Relaxed structures from a DFT study of a Ge dangling bond (backed by three Ge) near the interface of GeO2 on Ge(001)

They can include metastable forms and reference structures, such as a clean host or a free molecule. Learned potentials proposed many of the starting structures, and made any amorphous part.

A reaction's end (FGe124H6O63, net moment 1 μB), relaxed in r2SCAN:
194
Lattice="11.3532 0 0 0 11.3532 0 0.4811 -0.3806 28.5721" pbc="T T T"
O 5.033 4.784 0.103
H 4.459 9.33 0.113
O 5.795 0.57 0.577
O 8.347 8.396 0.736
O 3.164 2.808 0.858
F 0.356 5.038 1.144
Ge 2.111 7.467 1.237
Ge 9.648 9.551 1.212
Ge 7.193 1.397 1.316
H 10.583 6.968 1.341
Ge 1.981 1.625 1.48
Ge 4.271 4.035 1.522
Ge 3.911 9.189 1.513
Ge 10.208 4.2 1.605
Ge 7.433 7.142 1.657
Ge 11.282 8.05 2.237
Ge 2.935 5.653 2.744
Ge 3.071 11.162 2.738
Ge 8.587 11.217 2.662
Ge 5.907 2.805 2.842
Ge 0.193 2.629 2.867
Ge 5.731 8.331 2.915
Ge 8.8 5.641 3.006
Ge 10.064 1.188 4.17
Ge 4.503 1.264 4.182
Ge 1.562 4.193 4.199
Ge 1.575 9.841 4.199
Ge 7.196 9.858 4.182
Ge 7.304 4.174 4.285
Ge 4.4 6.871 4.309
Ge 10.248 7.084 4.293
Ge 3.034 2.729 5.551
Ge 8.72 2.688 5.615
Ge 2.992 8.39 5.623
Ge 8.695 8.472 5.59
Ge 0.135 11.195 5.636
Ge 5.852 5.524 5.715
Ge 0.226 5.591 5.695
Ge 5.868 11.254 5.673
Ge 1.587 1.326 6.982
Ge 10.118 4.143 7.038
Ge 7.292 7.02 7.019
Ge 4.426 9.82 7.041
Ge 7.297 1.309 7.077
Ge 4.424 4.094 7.082
Ge 1.625 6.992 7.11
Ge 10.082 9.823 7.096
Ge 2.991 -0.098 8.412
Ge 0.196 2.733 8.45
Ge 8.686 5.578 8.424
Ge 8.693 -0.098 8.516
Ge 5.861 2.703 8.487
Ge 3.037 5.553 8.503
Ge 0.159 8.39 8.487
Ge 5.867 8.411 8.459
Ge 4.406 1.29 9.866
Ge 10.143 1.324 9.898
Ge 1.597 4.133 9.909
Ge 7.279 4.174 9.853
Ge 4.47 6.986 9.898
Ge 10.085 6.963 9.889
Ge 1.604 9.83 9.85
Ge 7.257 9.828 9.914
Ge 0.212 -0.127 11.289
Ge 5.788 -0.122 11.3
Ge 3.031 2.711 11.32
Ge 8.719 2.79 11.26
Ge 5.868 5.548 11.31
Ge 11.511 5.557 11.301
Ge 3.036 8.435 11.274
Ge 8.678 8.389 11.315
Ge 7.214 1.395 12.583
Ge 1.639 1.254 12.734
Ge 4.436 4.152 12.747
Ge 1.601 7.008 12.65
Ge 7.25 6.97 12.741
Ge 10.144 9.808 12.693
Ge 10.117 4.156 12.761
Ge 4.396 9.831 12.786
Ge 8.637 -0.037 13.89
Ge 11.581 2.68 14.098
Ge 2.979 5.602 14.093
Ge 0.244 8.385 14.14
Ge 5.866 2.723 14.154
Ge 8.696 5.604 14.174
Ge 5.795 8.365 14.161
Ge 3.005 -0.118 14.289
Ge 7.33 9.859 15.318
Ge 10.072 1.24 15.376
Ge 1.641 4.118 15.498
Ge 7.272 4.17 15.575
Ge 4.284 7.017 15.628
Ge 10.196 6.961 15.581
Ge 4.539 1.263 15.662
Ge 1.567 9.776 15.741
Ge 9.178 8.943 16.582
Ge 10.897 10.765 16.735
Ge 8.955 2.875 16.784
Ge 3.35 3.036 16.919
Ge 11.369 5.257 16.905
Ge 5.651 5.459 16.894
Ge 6.044 11.124 16.906
O 10.123 4.072 17.32
Ge 2.963 8.397 17.288
O 4.502 4.254 17.535
H 6.928 0.614 17.821
O 6.391 6.444 18.185
O 8.407 8.835 18.191
O 8.455 2.152 18.329
H 0.598 5.616 18.252
O 10.793 0.167 18.355
O 2.53 2.468 18.384
Ge 4.714 9.724 18.389
O 2.106 7.426 18.582
O 3.963 11.093 19.233
O 10.685 7.498 19.327
O 6.73 3.904 19.554
O 5.517 8.75 19.649
Ge 9.205 8.398 19.68
O 1.113 9.744 19.654
Ge 8.239 3.022 19.819
Ge 6.365 7.224 19.755
Ge 0.965 8.007 19.792
Ge 11.082 10.793 19.909
Ge 2.609 2.971 20.055
O 9.625 4.013 20.16
O 3.84 4.182 20.296
O 1.116 3.77 20.441
O 7.968 7.463 20.461
O 9.732 9.842 20.53
Ge 5.504 4.412 20.718
Ge 3.971 0.238 20.895
O 5.645 6.139 20.942
O 11.511 0.728 20.966
O 2.865 1.57 21.061
O 8.041 1.917 21.156
O 5.602 0.701 21.324
Ge 10.954 3.904 21.287
O 1.245 7.608 21.471
O 3.493 10.237 21.873
Ge 6.571 1.917 22.109
O 10.879 5.445 22.053
O 5.876 3.527 22.183
Ge 11.218 1.102 22.647
O 10.689 2.76 22.571
O 5.679 8.429 22.569
Ge 0.406 6.748 22.76
O 10.001 0.024 23.22
Ge 4.409 9.511 23.162
O 3.403 2.794 23.613
O 10.418 7.574 23.578
O 1.254 0.965 23.704
O 6.981 1.527 23.742
O 7.681 6.425 23.674
Ge 6.092 7.179 23.754
O 4.643 6.149 23.921
O 1.673 6.269 23.871
H 3.914 3.515 23.999
O 3.201 8.641 24.073
O 5.008 10.833 24.141
Ge 3.164 6.952 24.517
Ge 6.546 0.103 24.646
Ge 2.078 2.228 24.594
Ge 9.213 6.736 24.571
O 7.902 10.348 24.621
O 0.979 3.559 24.832
Ge 9.511 -0.296 24.875
O 10.009 5.247 25.044
O 5.999 8.213 25.177
O 10.51 9.761 25.462
H 9.501 0.931 25.763
Ge 11.224 4.336 25.92
O 8.718 7.637 26.005
O 2.752 1.551 26.059
O 3.072 6.744 26.25
O 6.389 0.696 26.286
Ge 7.077 8.015 26.526
O 1.674 10.219 26.485
O 10.383 3.025 26.751
Ge 11.49 9.478 26.859
O 11.79 7.772 26.995
Ge 2.63 0.172 27.106
O 0.826 5.155 27.127
O 6.386 6.614 27.304
Ge 1.737 6.642 27.41
O 6.89 9.479 27.463
O 4.173 10.79 27.489
Ge 5.917 10.952 27.551
O 8.171 4.41 27.671
Ge 9.384 3.24 28.183
O 10.648 10.012 28.307
O 8.59 1.691 28.521
Ge 6.949 5.415 28.456
O 1.762 0.642 28.552

A reaction's end (FGe124H6O63, net moment 1 μB), relaxed in HSE06:
194
Lattice="11.3532 0 0 0 11.3532 0 0.4811 -0.3806 28.5721" pbc="T T T"
O 8.294 1.879 0.032
H 4.303 9.277 0.074
O 4.793 5.129 0.245
O 5.833 0.512 0.581
O 3.162 2.841 0.846
O 8.6 8.236 0.807
Ge 7.23 1.322 1.326
Ge 2.02 7.4 1.311
Ge 1.965 1.67 1.448
Ge 9.787 9.515 1.353
Ge 4.232 4.072 1.547
Ge 10.207 4.398 1.487
Ge 3.829 9.165 1.508
Ge 7.409 7.114 1.675
Ge 0.173 2.774 2.748
Ge 0.199 8.392 2.678
Ge 3.039 11.191 2.715
Ge 8.584 11.178 2.707
Ge 5.927 2.807 2.78
Ge 2.899 5.625 2.822
Ge 5.712 8.373 2.876
Ge 8.765 5.615 3.003
Ge 4.496 1.282 4.138
Ge 10.073 1.266 4.099
Ge 1.513 4.19 4.239
Ge 7.174 9.847 4.212
Ge 1.523 9.885 4.162
Ge 7.267 4.17 4.293
Ge 4.388 6.909 4.297
Ge 10.205 7.06 4.284
Ge 3.018 2.725 5.539
Ge 8.705 2.694 5.598
Ge 2.958 8.431 5.593
Ge 8.668 8.454 5.598
Ge 0.111 11.255 5.604
Ge 5.819 5.54 5.71
Ge 0.174 5.591 5.711
Ge 5.839 11.275 5.662
Ge 1.571 1.332 6.976
Ge 10.084 4.139 7.047
Ge 7.265 7.018 7.025
Ge 4.395 9.834 7.024
Ge 7.282 1.318 7.061
Ge 4.394 4.102 7.068
Ge 1.601 7.01 7.082
Ge 10.062 9.85 7.059
Ge 2.971 -0.089 8.408
Ge 0.178 2.734 8.441
Ge 8.659 5.581 8.429
Ge 5.836 8.423 8.442
Ge 8.672 -0.093 8.5
Ge 5.843 2.716 8.469
Ge 3.007 5.566 8.484
Ge 11.493 8.414 8.458
Ge 1.583 9.838 9.84
Ge 4.39 1.302 9.853
Ge 10.124 1.325 9.885
Ge 1.575 4.143 9.894
Ge 7.254 4.178 9.851
Ge 4.445 6.993 9.88
Ge 10.069 6.981 9.868
Ge 7.235 9.833 9.897
Ge 8.701 2.792 11.248
Ge 0.191 -0.122 11.278
Ge 5.771 -0.114 11.284
Ge 3.013 2.723 11.305
Ge 5.841 5.556 11.298
Ge 11.492 5.568 11.282
Ge 3.016 8.44 11.26
Ge 8.659 8.399 11.3
Ge 7.2 1.396 12.57
Ge 1.587 7.01 12.634
Ge 1.622 1.258 12.717
Ge 4.416 4.158 12.737
Ge 10.101 4.163 12.743
Ge 7.231 6.976 12.723
Ge 10.126 9.814 12.684
Ge 4.379 9.836 12.768
Ge 8.622 -0.03 13.885
Ge 5.848 2.724 14.135
Ge 11.567 2.688 14.08
Ge 2.961 5.608 14.086
Ge 5.78 8.372 14.145
Ge 11.585 8.39 14.117
Ge 8.676 5.606 14.152
Ge 2.987 -0.116 14.269
Ge 7.312 9.866 15.309
Ge 10.059 1.252 15.368
Ge 1.624 4.118 15.489
Ge 10.182 6.968 15.547
Ge 4.519 1.265 15.64
Ge 7.256 4.169 15.552
Ge 4.274 7.026 15.614
Ge 1.555 9.775 15.718
Ge 9.173 8.949 16.556
Ge 10.892 10.771 16.716
Ge 8.94 2.886 16.776
Ge 6.022 -0.222 16.896
Ge 3.337 3.032 16.903
Ge 11.346 5.267 16.879
Ge 5.641 5.457 16.871
O 10.085 4.106 17.291
Ge 2.953 8.402 17.271
O 4.496 4.247 17.489
H 6.909 0.632 17.8
H 0.583 5.637 18.219
O 6.392 6.411 18.169
O 8.431 8.811 18.167
O 10.826 0.139 18.347
O 8.455 2.165 18.321
O 2.555 2.452 18.379
Ge 4.704 9.722 18.386
O 2.097 7.419 18.548
O 10.689 7.479 19.338
O 3.974 11.067 19.27
O 6.753 3.902 19.569
O 5.52 8.719 19.602
Ge 6.37 7.204 19.727
Ge 9.212 8.384 19.66
O 1.115 9.704 19.658
Ge 8.254 3.019 19.82
Ge 0.973 7.973 19.782
Ge 11.101 10.767 19.899
Ge 2.631 2.957 20.044
O 9.646 3.992 20.173
O 3.864 4.163 20.267
O 1.129 3.733 20.424
O 7.967 7.456 20.428
O 9.736 9.832 20.494
Ge 5.514 4.404 20.713
Ge 3.996 0.227 20.921
O 5.653 6.128 20.917
O 11.565 0.671 20.971
O 2.917 1.579 21.064
O 8.043 1.915 21.15
Ge 10.98 3.875 21.285
O 5.619 0.694 21.35
O 1.268 7.547 21.446
O 3.525 10.243 21.918
Ge 6.588 1.916 22.114
O 10.938 5.392 22.093
O 5.882 3.515 22.171
O 10.713 2.708 22.539
Ge 11.287 1.073 22.642
O 5.682 8.403 22.58
Ge 0.447 6.719 22.761
Ge 4.442 9.5 23.193
O 10.124 -0.035 23.256
O 10.457 7.558 23.553
O 1.335 1.005 23.676
O 6.991 1.535 23.748
O 3.342 2.966 23.663
O 7.708 6.426 23.693
Ge 6.114 7.163 23.759
O 1.716 6.275 23.878
O 4.669 6.142 23.962
H 3.885 3.631 24.096
O 3.25 8.629 24.119
O 5.077 10.811 24.153
Ge 2.077 2.268 24.626
Ge 9.251 6.754 24.564
Ge 3.193 6.943 24.556
O 7.969 10.377 24.62
Ge 6.601 0.104 24.652
Ge 9.573 -0.28 24.898
O 0.87 3.469 24.953
O 10.067 5.305 25.095
O 6.022 8.213 25.167
O 10.527 9.803 25.596
H 9.552 0.987 25.729
O 8.751 7.726 25.939
O 2.819 1.524 26.021
Ge 11.185 4.341 26.033
O 6.46 0.639 26.308
O 3.084 6.711 26.285
Ge 7.11 7.995 26.491
O 1.734 10.198 26.51
O 10.219 3.105 26.806
Ge 11.569 9.457 26.919
O 0.498 7.744 26.979
Ge 2.68 0.172 27.091
O 0.918 5.066 27.212
O 6.543 6.498 27.166
Ge 1.755 6.601 27.445
O 6.868 9.389 27.509
O 4.216 10.795 27.483
Ge 5.955 10.904 27.56
O 7.732 3.949 27.954
F 9.759 5.964 28.03
Ge 9.273 3.171 28.282
H 9.612 6.835 28.449
O 10.838 9.915 28.446
O 1.797 0.675 28.509
Ge 6.883 5.39 28.471

A reaction's end (FGe124H6O63, net moment 1 μB), relaxed in HSE06:
194
Lattice="11.3532 0 0 0 11.3532 0 0.4811 -0.3806 28.5721" pbc="T T T"
O 5.021 4.805 0.138
H 4.417 9.344 0.125
O 5.807 0.55 0.572
O 8.337 8.412 0.759
O 3.159 2.808 0.896
F 0.351 5.026 1.136
Ge 9.646 9.552 1.227
Ge 7.184 1.38 1.33
H 10.528 6.927 1.337
Ge 2.098 7.457 1.255
Ge 1.974 1.629 1.499
Ge 4.264 4.037 1.541
Ge 3.891 9.19 1.534
Ge 10.203 4.208 1.616
Ge 7.428 7.149 1.659
Ge 11.247 8.004 2.218
Ge 8.584 11.214 2.679
Ge 2.928 5.653 2.761
Ge 3.061 11.167 2.758
Ge 0.183 2.634 2.877
Ge 5.901 2.798 2.85
Ge 5.723 8.331 2.921
Ge 8.794 5.65 3.016
Ge 10.057 1.191 4.18
Ge 4.496 1.265 4.194
Ge 1.553 4.193 4.21
Ge 1.576 9.849 4.228
Ge 7.186 9.858 4.191
Ge 7.298 4.175 4.287
Ge 4.393 6.873 4.319
Ge 10.246 7.091 4.304
Ge 3.027 2.731 5.557
Ge 8.714 2.692 5.619
Ge 2.991 8.391 5.637
Ge 8.686 8.475 5.595
Ge 5.846 5.522 5.718
Ge 0.22 5.593 5.701
Ge 0.123 11.2 5.651
Ge 5.862 11.255 5.682
Ge 1.581 1.33 6.987
Ge 10.111 4.145 7.041
Ge 7.287 7.02 7.019
Ge 7.292 1.313 7.08
Ge 4.417 4.095 7.085
Ge 1.618 6.993 7.116
Ge 4.423 9.822 7.051
Ge 10.072 9.825 7.103
Ge 2.985 -0.095 8.414
Ge 8.68 5.581 8.425
Ge 8.686 -0.095 8.52
Ge 0.19 2.736 8.451
Ge 5.855 2.705 8.488
Ge 3.031 5.554 8.505
Ge 0.151 8.392 8.489
Ge 5.864 8.411 8.46
Ge 1.597 9.833 9.849
Ge 4.399 1.292 9.866
Ge 10.138 1.327 9.897
Ge 1.591 4.134 9.909
Ge 7.272 4.177 9.851
Ge 4.465 6.987 9.895
Ge 10.078 6.966 9.89
Ge 7.252 9.829 9.915
Ge 0.205 -0.125 11.286
Ge 5.782 -0.121 11.297
Ge 3.025 2.713 11.318
Ge 8.714 2.793 11.255
Ge 5.86 5.55 11.306
Ge 11.506 5.558 11.297
Ge 3.032 8.438 11.268
Ge 8.673 8.393 11.316
Ge 7.21 1.397 12.574
Ge 1.599 7.01 12.641
Ge 1.633 1.253 12.729
Ge 4.431 4.154 12.742
Ge 7.243 6.972 12.734
Ge 10.139 9.812 12.692
Ge 10.113 4.157 12.754
Ge 4.389 9.832 12.78
Ge 8.632 -0.031 13.886
Ge 5.861 2.722 14.141
Ge 11.578 2.683 14.089
Ge 2.974 5.607 14.086
Ge 0.243 8.388 14.127
Ge 8.69 5.605 14.161
Ge 5.789 8.367 14.152
Ge 2.998 -0.119 14.279
Ge 7.322 9.864 15.309
Ge 10.066 1.25 15.37
Ge 1.636 4.12 15.489
Ge 4.531 1.264 15.646
Ge 7.267 4.169 15.557
Ge 4.281 7.023 15.619
Ge 10.193 6.966 15.557
Ge 1.563 9.775 15.728
Ge 9.18 8.949 16.557
Ge 10.896 10.771 16.719
Ge 8.948 2.885 16.777
Ge 6.033 -0.225 16.897
Ge 3.347 3.035 16.901
Ge 11.359 5.263 16.885
Ge 5.649 5.457 16.873
O 10.105 4.093 17.292
Ge 2.958 8.398 17.276
O 4.506 4.246 17.494
H 6.918 0.622 17.809
H 0.596 5.63 18.225
O 6.399 6.421 18.165
O 8.427 8.822 18.165
O 10.816 0.148 18.346
O 8.451 2.166 18.319
O 2.552 2.461 18.371
Ge 4.706 9.726 18.382
O 2.101 7.418 18.556
O 10.684 7.485 19.316
O 3.975 11.079 19.253
O 6.743 3.907 19.56
O 5.525 8.73 19.602
O 1.111 9.711 19.635
Ge 6.372 7.214 19.723
Ge 9.21 8.389 19.655
Ge 8.243 3.022 19.814
Ge 0.964 7.981 19.773
Ge 11.099 10.772 19.894
Ge 2.622 2.967 20.035
O 9.636 3.994 20.161
O 3.852 4.174 20.267
O 1.121 3.745 20.414
O 7.968 7.461 20.426
O 9.741 9.83 20.495
Ge 5.506 4.414 20.704
Ge 3.987 0.241 20.904
O 5.646 6.139 20.907
O 11.565 0.671 20.971
O 2.901 1.585 21.051
O 8.033 1.925 21.148
O 5.608 0.71 21.338
Ge 10.971 3.88 21.273
O 1.226 7.582 21.449
O 3.515 10.253 21.895
Ge 6.575 1.929 22.109
O 10.916 5.402 22.068
O 5.875 3.531 22.164
O 10.713 2.717 22.532
Ge 11.27 1.076 22.638
O 5.672 8.42 22.576
Ge 0.408 6.732 22.751
O 10.077 -0.013 23.23
Ge 4.425 9.514 23.177
O 10.411 7.535 23.569
O 1.302 0.988 23.693
O 6.975 1.548 23.742
O 3.409 2.85 23.661
O 7.672 6.414 23.669
Ge 6.088 7.168 23.748
O 4.637 6.151 23.926
O 1.682 6.29 23.86
H 3.912 3.569 24.054
O 3.223 8.644 24.087
O 5.046 10.824 24.147
Ge 3.166 6.958 24.521
Ge 6.567 0.123 24.649
Ge 2.086 2.249 24.611
Ge 9.201 6.716 24.563
O 7.926 10.384 24.608
Ge 9.542 -0.301 24.87
O 0.948 3.54 24.852
O 9.991 5.238 25.065
O 6.005 8.194 25.168
O 10.492 9.748 25.511
H 9.549 0.944 25.734
Ge 11.208 4.333 25.935
O 8.698 7.621 25.985
O 2.745 1.573 26.077
O 3.061 6.746 26.248
O 6.404 0.687 26.293
Ge 7.069 8.001 26.519
O 1.65 10.271 26.482
O 10.374 3.036 26.782
Ge 11.498 9.497 26.889
Ge 2.633 0.191 27.115
O 0.817 5.178 27.111
O 0.475 7.807 27.064
O 6.394 6.603 27.302
Ge 1.746 6.639 27.422
O 6.857 9.46 27.447
O 4.175 10.807 27.477
Ge 5.916 10.945 27.549
O 8.148 4.382 27.714
Ge 9.374 3.229 28.208
O 10.67 10.022 28.343
Ge 6.938 5.415 28.465
O 1.78 0.643 28.569
O 8.607 1.682 28.566
